DFT results

According to r²SCAN, GdScSi [No. 139] has an absorption of a small sphere in water (400 to 700 nm) of 16 μm²/μm³ and an absorption of a small sphere in water (700 to 1350 nm) of 4.6 μm²/μm³.
At the r²SCAN level, NiRh₂ [No. 71] shows an absorption of a small sphere in water (400 to 700 nm) of 8.4 μm²/μm³ and an absorption of a small sphere in water (700 to 1350 nm) of 1.9 μm²/μm³.